According to DFT (PBE), O on the F site in rhombohedral RhF3 [R-3c] (4.17% O) has a lattice constant a of 4.989 Å, a lattice constant c of 13.72 Å, a mean distance from the doped site to its 2 nearest neighbours of 1.880 Å and a change in volume per atom of -0.296 %.

According to DFT (PBEsol), Ba2ZrHfO6 [Fm-3m] has a lattice constant a of 8.328 Å, a density of 7.363 g/cm³, a mean distance to the nearest neighbour of 2.248 Å and a mean distance from Ba to its 12 nearest neighbours of 2.945 Å.

At the DFT (PBEsol) level, rutile IrO2 shows a lattice constant a of 4.467 Å, a lattice constant c of 3.151 Å, a density of 11.84 g/cm³, a mean distance to the nearest neighbour of 1.950 Å and a shortest distance between two atoms of 1.950 Å. As measured, it has a = 4.49, c = 3.14 Å (rutile) and a density of 11.7 g/cm³ (tetragonal, 298 K).

At the DFT (r2SCAN) level, Ga on the Sn site (3-fold site) in monoclinic Sn2Si3C2Ge3 [Cm] (1 in 6) shows a lattice constant a of 6.431 Å, a lattice constant b of 3.713 Å, a lattice constant c of 15.89 Å, a mean distance from the doped site to its 3 nearest neighbours of 2.146 Å and a change in volume per atom of -2.096 %.

At the rVV10 level, rhombohedral SnPbSe2Te [R3m] shows a lattice constant a of 4.236 Å, a lattice constant c of 29.11 Å, a density of 6.732 g/cm³, a mean distance to the nearest neighbour of 2.949 Å and a mean spacing of the layers of 9.705 Å.

At the DFT (PBEsol) level, Cd2HgSeTe2 [P3m1] shows a lattice constant a of 4.513 Å, a lattice constant c of 11.02 Å, a density of 6.487 g/cm³, a mean distance to the nearest neighbour of 2.729 Å and a shortest distance between two atoms of 2.640 Å.

At the DFT (LDA) level, Al on the Ge site in tetragonal SrLi2GeS4 [I-42m] (under +0.8% of biaxial strain in the (001) plane, 1 in 4) shows a lattice constant a of 6.505 Å, a lattice constant c of 7.474 Å, a mean distance from the doped site to its 4 nearest neighbours of 2.232 Å and a change in volume per atom of -0.510 %.

According to DFT (r2SCAN), O substituting for N in Al2NP [R3m] (1 in 7) has a lattice constant a of 3.494 Å, a lattice constant c of 17.19 Å and a change in volume per atom of 1.957 %.